* a-GeSe, reaction Ge-Se + H2 → Ge-H + H-Se of one molecule with one Ge-Se bond, at one 2.38 Å bond picked as typical, with the attacked Ge bonded to 2 Se and 2 Ge, and the leaving Se to 2 Ge at an angle of 105° to the bond, with the molecule beside it, before it reacts: r2SCAN+rVV10 (remark: a learned potential made the glass) distance from the attacked Ge to the leaving Se 2.38 Å, distance from the attacked Ge to the molecule's attacking H 2.91 Å, distance from the molecule's attacking H to the transferred H 0.75 Å, distance from the leaving Se to the transferred H 2.62 Å
* 4H-SiC, Ca_Si defect, 4H polytype, charge -1, spin 1/2, on the quasi-cubic site of Si, about Cs symmetry, nucleus: Si with 4 C at 1.85 to 1.89 Å, 4.44 Å from the atom with the most spin, mean of 2 alike: DD-PBE0 on HSE06 geometries (remark: rough, as it's sensitive to the k-mesh; the isotropic part lacks core polarization) isotropic ²⁹Si hyperfine coupling a -1.52 MHz, axial ²⁹Si hyperfine coupling b (A∥ = a + 2b) -2.53 MHz
* reduction [GeF3(OH)2]⁻ + 2 H⁺ + 2 e⁻ → [GeF3]⁻ + 2 H2O in aqueous solution: ωB97M-V/SMD//B3LYP-D4 with 12 explicit outer waters plus a DLPNO-CCSD(T) correction found without them (remark: the method's mean absolute error on like measurements is 0.08 V) standard reduction potential vs SHE -0.09 V
* quartz-type GeO2, N_O–Y_Ge complex, most favourable atomic arrangement for each defect charge: hybrid DFT (HSE06) (remark: the pair may not be bound; the supercell may bias an open shell's anisotropy; not checked against measurements) transition level above the valence band top at a hydrostatic volume change of -1.5% (-1/-2) 3.572 eV, transition level above the valence band top at a hydrostatic volume change of +1.5% (-1/-2) 3.674 eV, transition level above the valence band top at +2% biaxial strain in the (001) plane (-1/-2) 3.806 eV, transition level above the valence band top at -1% strain under uniaxial stress along [100] in the most favourable orientation (-1/-2) 3.597 eV, transition level above the valence band top at +1% strain under uniaxial stress along [100] in the most favourable orientation (-1/-2) 3.669 eV
* MoSi2 in No. 139, freestanding 2.94 nm thick membrane with (110) surface orientation, made, 13 atomic planes, ordered array of 5.6 N adatoms per nm² on the upper surface, at 300 K, current flow in the [1-1-1] direction, resolved by projecting onto atom-centered spheres: DFT (r2SCAN) share of the ballistic conductance (on the adsorbed N) 2.6 %, share of the ballistic conductance (layer 1 from the top, Mo/Si) 14.4 %, share of the ballistic conductance (layer 2 from the top, Mo/Si) 4.8 %, share of the ballistic conductance (layer 3 from the top, Mo/Si) 4.2 %, share of the ballistic conductance (layer 4 from the top, Mo/Si) 4.2 %, share of the ballistic conductance (layer 5 from the top, Mo/Si) 3.9 %
* diamond cubic Si in No. 227, B_Si–Se_Si complex, most favourable atomic arrangement for each defect charge: hybrid DFT (HSE06) transition level above the valence band top at a hydrostatic volume change of -1.5% (+1/0) 0.850 eV, transition level above the valence band top at a hydrostatic volume change of +1.5% (+1/0) 0.865 eV, transition level above the valence band top at -2% biaxial strain in the (001) plane in the most favourable orientation (+1/0) 0.729 eV, transition level above the valence band top at +2% biaxial strain in the (001) plane in the most favourable orientation (+1/0) 0.687 eV, transition level above the valence band top at -1% strain under uniaxial stress along [110] in the most favourable orientation (+1/0) 0.777 eV, transition level above the valence band top at +1% strain under uniaxial stress along [110] in the most favourable orientation (+1/0) 0.817 eV
* Mn_Al at the Σ5(210)[001] STGB in NiAl (CsCl structure), solute coverage of 2.73 nm⁻²: r2SCAN + Landauer transport (remark: this method missed its lab check on pure metals' clean boundaries; what a magnetic solute adds depends strongly on the functional; may not be converged) specific resistance of one spin channel alone (spin up) 1.80 fΩ m², specific resistance of one spin channel alone (spin down) 1.91 fΩ m²
* amorphous In-Ga mixed oxide with a molar In-to-Ga ratio of 1:5, O atom (bonded to 3 Ga; 3.73 Å from the defect) at an O vacancy with one H 2.2 Å away (charge -1; as H on metal; the missing O was bonded to 3 Ga; the metals nearest to the vacant site are Ga at 1.5 Å, Ga at 1.6 Å, Ga at 2.2 Å, In at 3.2 Å and Ga at 3.4 Å): DFT (r2SCAN) (remark: such values missed their lab check; a learned potential made the glass; metals trap two of the electrons, and in HSE06 such forms are almost never as stable as charge +1) quadrupole coupling C_Q of ¹⁷O -3.98 MHz, field-gradient asymmetry η 0.61
* β-Si3N4(0001) functionalized with 6.0 NH2 and 6.0 NH per square nanometer, reaction N-H* + TiF4 → N-TiF3* + HF (first ligand exchange), slab area 1.50 nm² per cell: r2SCAN+rVV10 (remark: not checked against measurements) adsorption energy before reaction (negative if bound) -1.27 eV, reaction energy (from the separated reactants to the separated products) 0.44 eV, reaction energy (from the separated reactants to the separated products, at the best site found) 0.31 eV, reaction energy (from the separated reactants to the adsorbed products, before desorption) 0.15 eV, desorption energy of the gaseous product 0.29 eV
* amorphous In-Ga-Zn oxide (In:Ga:Zn = 10:1:1), O atom (neighbours Ga at 1.84 Å (which has 4 O), Zn at 2.07 Å (5 O), In at 2.14 Å (5 O)), defect-free, quenched sample 5, 1 eV broadening, energy scale calibrated to ZnO's measured peak: r2SCAN with half a core hole (remark: such values missed their lab check; a learned potential made the glass) onset of the O K-edge absorption (where the cross-section reaches 0.25 Mb) 531.75 eV, centroid of the O K-edge absorption (over 528 to 548 eV) 538.67 eV, peak energy of the O K-edge absorption (1st of 3 peaks) 534.7 eV, peak energy of the O K-edge absorption (2nd of 3 peaks) 536.9 eV, peak energy of the O K-edge absorption (3rd of 3 peaks) 544.3 eV
* the aqueous equilibrium [V(H2O)6]³⁺ + C6H5O7³⁻ ⇌ [V(C6H5O7)(H2O)3] + 3 H2O, ligand, in any protonation state: citrate: ωB97M-V/SMD//B3LYP-D4 with 12 explicit outer waters (remark: this method missed its lab check; the method's mean absolute error on like measurements is 2.5 log units) log10 of the binding constant at 25 °C 14.0, standard Gibbs energy of reaction at 25 °C -79.7 kJ/mol
* dissociation of adsorbed CH3OH into CH2OH* and H* on Ru(0001) bearing 1.3 hexafluoroacetylacetonate per nm², 1.59 nm² cell, hfac: hexafluoroacetylacetonate: harmonic transition-state theory on optB88-vdW//rev-vdW-DF2 (remark: the same calculation in rev-vdW-DF2 missed its lab check on clean surfaces' barriers) log10 of the forward rate constant in s⁻¹ (200 °C) 4.2, log10 of the forward rate constant in s⁻¹ (300 °C) 5.6, log10 of the forward rate constant in s⁻¹ (400 °C) 6.5, log10 of the backward rate constant in s⁻¹ (300 °C, per site at unit coverages) 4.9
* amorphous Ga-Zn mixed oxide with a molar Ga-to-Zn ratio of 5:1, O atom (neighbours Ga at 1.85 Å (which has 4 O), Ga at 1.86 Å (5 O), Zn at 2.01 Å (5 O)), defect-free melt-quenched model 1, after rearrangement to a lower-energy configuration, 1 eV broadening, energies calibrated against the measured peak of ZnO: r2SCAN with half a core hole (remark: such values missed their lab check; a learned potential made the glass) onset of the O K-edge absorption (where the cross-section reaches 0.25 Mb) 532.72 eV, centroid of the O K-edge absorption (over 528 to 548 eV) 539.16 eV, peak energy of the O K-edge absorption (1st of 3 peaks) 534.6 eV, peak energy of the O K-edge absorption (2nd of 3 peaks) 538.9 eV, peak energy of the O K-edge absorption (3rd of 3 peaks) 542.8 eV
* layered hexagonal (held flat) AlN with Be on 25% of the cation sites and Ge on 25% of the cation sites, stress-free, one quasi-random Al24Be12Ge12N48 cell: r2SCAN+rVV10 volume per cation site 19.16 Å³, c/a ratio 1.387
* gallium-doped Hf0.5Zr0.5O2 in the polar Pca2_1 phase, Ga on 12.5% of cation sites with compensating V_O on 3.12% of O sites, (001) film, εxx = εyy = -2%, single SQS cell (Hf14Zr14Ga4O62), lowest unconstrained switching pathway found, 32 f.u. switched: r2SCAN+rVV10 (remark: not checked against measurements; may be too low) switching barrier 29.4 meV per formula unit
* the aqueous cleavage of the In-As bond of In(OH)2(H2O)-AsH2 (a cluster model of InAs) by HCl, 3 further explicit waters, etchant at 1 mol/L, its parts already together, a path on which the metal first binds the new group: DLPNO-CCSD(T)/CBS//B3LYP-D4 plus ωB97M-V/SMD solvation (remark: this method missed its lab check; in ωB97M-V/SMD it lies below a neighboring minimum, so is no barrier from that side; includes the metal's uptake of water; the metal may hold too few waters) Gibbs energy of the third transition state relative to the separated reactants (In-As breaks, 25 °C) -25.6 kJ/mol
* abstraction Si(OCH3)4(g) + OH(g) → Si(OCH2)(OCH3)3(g) + H2O(g): transition-state theory with Eckart tunneling on PW6B95-D3(BJ)//ωB97X-D3(BJ) (remark: overstated, as the saddle lies below the reactants) log10 of the rate constant in cm³ molecule⁻¹ s⁻¹ (100 °C, high-pressure limit) -10.1, log10 of the rate constant in cm³ molecule⁻¹ s⁻¹ (200 °C, high-pressure limit) -10.6, log10 of the rate constant in cm³ molecule⁻¹ s⁻¹ (300 °C, high-pressure limit) -10.9, log10 of the rate constant in cm³ molecule⁻¹ s⁻¹ (400 °C, high-pressure limit) -11.1
* amorphous In-Zn oxide (In:Zn = 5:1), O atom (bonded to 3 In and 1 Zn; 2.78 Å from the defect) (the lower in coupling of 2 such) at an O vacancy (charge 0; the missing O was bonded to 3 In; nearest metals In at 1.5 Å, In at 1.9 Å, In at 2.7 Å, In at 2.8 Å and Zn at 2.9 Å): LAK on r2SCAN geometries (remark: such values missed their lab check; a learned potential made the glass) quadrupole coupling C_Q of ¹⁷O 1.20 MHz
* H-capped Ge(111) surface, one H per top-layer Ge atom, reaction Ge-H* + AlMe3 → Ge-AlMe2* + CH4 (ligand exchange on a hydrogen-ended surface), periodic surface cell, 1.25 nm²: transition-state theory on ωB97M-V//r2SCAN+rVV10 (remark: not checked against measurements) log10 of the rate constant of crossing the barrier in s⁻¹ (from the adsorbed state, 300 °C) 1.8, log10 of the rate constant of crossing the barrier in s⁻¹ (from the adsorbed state, 400 °C) 3.3
* elementary step SiI2(CH3)2* + * → SiI2CH3* + CH3* on Cu(111): RPBE//rev-vdW-DF2 (remark: the path may rise further; only an estimate, as no saddle converged; further bonds break past the saddle; the reactant is unbound in this method, so this means little; the top lies below the separated reactants or products) activation barrier from the adsorbed reactant 0.65 eV
* Si2Cl6 adsorbed on Si-terminated PtSi(011) (b < a < c) precovered with 15.8 Si nm⁻², cell cross-section 1.58 nm^2: optB88-vdW//rev-vdW-DF2 (remark: the same calculation in rev-vdW-DF2 missed its lab check on clean surfaces; the search may have missed a lower arrangement of the layer) adsorption energy (negative if bound) -0.76 eV, change in adsorption energy from the clean surface (positive if weaker) -0.09 eV
* Hf-doped InGaZnO4 (R3m, 4% of In sites, 4.9×10²⁰ cm⁻³), Ga and Zn in separate layers, periodic neutral dopants, undoped r2SCAN lattice, site symmetry 3m, no SOC: DFT (r2SCAN) (remark: not checked against measurements; another form is close in energy, and other methods may prefer it) number of free electrons per dopant 1
* Pt on Si's site near the interface of SiO2 on Si0.75Ge0.25(001) strained to Si, distance from interface 1 into the Si0.75Ge0.25: 3.4 Å: hybrid DFT (HSE06) (remark: one site in one model; one charge is only metastable) transition level above valence band of Si0.75Ge0.25 (+1/0) -0.23 eV, transition level above valence band of Si0.75Ge0.25 (-1/-2) 1.01 eV
* O_i near the a-HfO2/a-InGa3Zn2O8 interface, 0.4 Å into the amorphous InGa3Zn2O8 from interface 2, bonded to 1 Ga + 1 Hf + 1 O at charge 0, bonded to 1 Ga + 2 Hf + 1 Zn at charge -2: hybrid DFT (HSE06) (remark: one site in one model; the glass itself may hold the carrier; this method missed its lab check) transition level above valence band of amorphous InGa3Zn2O8 (0/-2) 1.93 eV, transition level below conduction band of amorphous InGa3Zn2O8 (0/-2) 0.93 eV, transition level above valence band of amorphous HfO2 (0/-2) 1.86 eV, transition level below conduction band of amorphous HfO2 (0/-2) 3.70 eV
* Ta(110) with 7.3 F/nm² on the terrace, etch step *TaOF + *F → TaOF2(g) (the Ta is an adatom, and takes F from the terrace), 1.23 nm^2 surface supercell: rev-vdW-DF2//r2SCAN+rVV10 (remark: not checked against measurements; the open-shell product is less sure) desorption energy of the gaseous product 4.08 eV
* aqueous cleavage of the Si-O bond of Si(OH)3-OB(OH)3⁻ (a cluster model of borosilicate glass) by OH⁻ with N(CH3)4⁺, 3 more waters included explicitly, 1 mol dm⁻³ etchant with its components already associated, proceeds associatively: LC-ωPBE-D3(BJ)/SMD//B3LYP-D4 (remark: this method missed its lab check) Gibbs energy of the reactant complex relative to the separated reactants (25 °C) -10.8 kJ/mol, Gibbs energy of the first transition state relative to the separated reactants (Si-O forms and H transfer, 25 °C) 59.6 kJ/mol, Gibbs energy of the intermediate relative to the separated reactants (adduct, 25 °C) 37.3 kJ/mol, Gibbs energy of the second transition state relative to the separated reactants (Si-O breaks and H transfer, 25 °C) 48.1 kJ/mol, Gibbs energy of the product complex relative to the separated reactants (25 °C) 2.1 kJ/mol
* F adsorbed on clean Rh(111), coverage 1.3 nm⁻², removal of one surface atom as Rh(g), 0.75 nm^2 surface supercell: RPBE//r2SCAN+rVV10 (remark: not checked against measurements; an upper bound; its electronic state is in doubt; r2SCAN+rVV10's magnetism here may be an artefact) removal energy (at the easiest site found, with any ligands taken from the surface) 5.71 eV
* gas-phase silylation Sc(acac)3 + SiH4 → Sc(SiH3)(acac)2 + Hacac, Hacac: acetylacetone (enol), acac: acetylacetonate: transition-state theory with Eckart tunneling on r2SCAN-D4//ωB97X-D3(BJ) (remark: not checked against measurements) log10 of the rate constant in cm³ molecule⁻¹ s⁻¹ (100 °C, high-pressure limit) -42.8, log10 of the rate constant in cm³ molecule⁻¹ s⁻¹ (200 °C, high-pressure limit) -36.6, log10 of the rate constant in cm³ molecule⁻¹ s⁻¹ (300 °C, high-pressure limit) -32.6, log10 of the rate constant in cm³ molecule⁻¹ s⁻¹ (400 °C, high-pressure limit) -29.7
* amorphous In-Zn mixed oxide with a molar In-to-Zn ratio of 1:2, In atom (bonded to 6 O; 3.66 Å from the defect) at an O vacancy (charge 0; the missing O was bonded to 4 Zn; nearest metals Zn at 1.6 Å, Zn at 1.7 Å, Zn at 1.8 Å, Zn at 2.4 Å and Zn at 3.4 Å): LAK on r2SCAN geometries (remark: such values missed their lab check, which had only other elements; a learned potential made the glass; the sign means little, as η is near 1) quadrupole coupling C_Q of ¹¹⁵In -222 MHz
* amorphous InGaZnO4 (cooled at 270 K/ps), O atom (of a hydroxyl; neighbours Ga at 1.85 Å (which has 4 O), Ga at 1.99 Å (5 O); H at 0.982 Å; 0.98 Å from the defect) at interstitial H (charge +1; as a hydroxyl; nearest metals Ga at 2.3 Å, Zn at 2.5 Å, Zn at 2.6 Å, Ga at 2.6 Å and Zn at 2.8 Å): r2SCAN with a full core hole (remark: such values missed their lab check; a learned potential made the glass; includes a lasting rearrangement of the glass) shift of the onset of the O K-edge absorption (relative to the same atom without the defect) 1.88 eV, shift of the centroid of the O K-edge absorption (relative to the same atom without the defect) 0.83 eV
* product complex (PC) for the ligand exchange Ta(CH3)3Cl2(g) + Zn(C2H5)2(g) → Ta(C2H5)(CH3)2Cl2(g) + Zn(C2H5)(CH3)(g), in the singlet electronic state: ωB97X-D3(BJ) entropy at 298 K and 1 bar relative to the separated reactants -163.0 J/(mol K), total Hirshfeld charge on the first reactant's atoms -0.10 e
* Br_S-doped wurtzite CdS (P63mc, 1.39% of S sites, 2.8×10²⁰ cm⁻³), without spin-orbit coupling, r2SCAN+rVV10 cell size and shape kept as before doping, periodically spaced neutral dopants: DFT (r2SCAN) (remark: the same calculation in HSE06 missed its lab check) rise of the absorption edge (undoped host with as many electrons in rigid bands) 0.768 eV, optical effective mass (undoped host with as many electrons in rigid bands) 0.305 m_e, unscreened plasma energy (undoped host with as many electrons in rigid bands) 1.12 eV